With HISS, we obtain for H_O (one H in an O vacancy) in amorphous In2O3, modelled in 150-atom cells (sample size 7 (sites that can act as electron traps), Fermi level at EC) (remark: a learned potential made the glass; not checked against measurements) a percentage of sites whose stable charge state is +1 of 100 %. Calculations on H_i in a-In-Al-Zn-O (In:Al:Zn = 3:1:2) (sample size 18 (sites that can act as electron traps), Fermi level at EC) with DD-PBE0 (remark: a learned potential made the glass; not checked against measurements) yield a percentage of sites whose stable charge state is +1 of 89 % and a percentage of sites whose stable charge state is -1 of 11 %. With HSE06 (relaxed in HSE06), we obtain for a substitutional H on an O site in amorphous indium niobium oxide (In/Nb = 5/1) (sample size 5 (sites that can act as electron traps), Fermi level at EC) (remark: a learned potential made the glass; not checked against measurements; single trapped electrons weren't searched, and may be lower in hybrids) a percentage of sites whose stable charge state is +1 of 100 %. With DD-PBE0, we obtain for H_i in a-In-Sn-Zn-O (In:Sn:Zn = 3:1:2) (sample size 18 (sites that can act as electron traps), Fermi level at EC) (remark: a learned potential made the glass; not checked against measurements) a percentage of sites whose stable charge state is +1 of 100 %.